First-principles data

Crystal & Symmetry & Case & Theory & Remark & Result \\
\hline
RuNiPtTi & F$\bar{4}$3m, no. 216 & - & SOGGA & - & D(E) averaged from about 0.2 eV below to about 0.2 eV above E$_F$ 1.434 states/eV per atom; mean Fermi velocity ⟨v$_F$⟩ 1.783 10⁵ m/s; spin polarisation of the electronic states near the Fermi level 1.25 %; maximum local spin moment 0.548 μ_B \\
Cr$_6$CoAl & P4/mmm, no. 123 & - & mBEEF & doubtful & D(E) averaged from about 0.2 eV below to about 0.2 eV above E$_F$ 0.604 states/eV per atom; spin polarisation of the electronic states near the Fermi level 67.48 %; maximum local spin moment 2.298 μ_B \\
Cd$_2$CoPtN & P4/mmm, no. 123 & - & revTPSS & - & D(E) averaged from about 0.2 eV below to about 0.2 eV above E$_F$ 0.433 states/eV per atom \\
TaTiRu2 & Pmma & +0.5% biaxial strain in the (010) plane & r2SCAN & - & D(E) averaged from about 0.2 eV below to about 0.2 eV above E$_F$ 0.574 states/eV per atom; energy difference ΔE with respect to the unstrained lattice 0.748 meV atom⁻¹; ⟨σ$_∥$⟩ (tension positive) 1.895 GPa \\
Zr3S5Te & P3m1 & - & TM & - & D(E) averaged from about 0.2 eV below to about 0.2 eV above E$_F$ 0.218 states/eV per atom \\
Pt$_4$Ru$_5$ & I4/mmm, no. 139 & using the Ag$_4$Ru$_5$ cell parameters & mBEEF & doubtful: the k-mesh, or the interpolation on it, may be too coarse & D(E) averaged from about 0.2 eV below to about 0.2 eV above E$_F$ 1.208 states/eV per atom \\
Ca$_8$Pt & Fm$\bar{3}$m, no. 225 & using the Ca$_8$Co cell parameters & TPSS & doubtful & D(E) averaged from about 0.2 eV below to about 0.2 eV above E$_F$ 0.921 states/eV per atom \\
Zr4VO3N2 & R-3m & - & r2SCAN & - & D(E) averaged from about 0.2 eV below to about 0.2 eV above E$_F$ 0.303 states/eV per atom; maximum local spin moment 2.239 μ_B \\
A15 V$_3$Ge & Pm$\bar{3}$n, no. 223 & [001], [110] shear strain component = +2.25% & OFR2 & - & D(E) averaged from about 0.2 eV below to about 0.2 eV above E$_F$ 1.451 states/eV per atom \\
Ti$_2$Mo$_2$N$_3$ & I4/mmm, no. 139 & - & r2SCAN & - & D(E) averaged from about 0.2 eV below to about 0.2 eV above E$_F$ 0.371 states/eV per atom \\
MoSi$_3$C$_4$ & Amm2, no. 38 & at p = 6 GPa & LDA & - & D(E) averaged from about 0.2 eV below to about 0.2 eV above E$_F$ 0.295 states/eV per atom \\
RuNi$_4$Al$_5$ & P4/mmm, no. 123 & +1.5% uniaxial strain parallel to [001] & OFR2 & - & D(E) averaged from about 0.2 eV below to about 0.2 eV above E$_F$ 0.439 states/eV per atom \\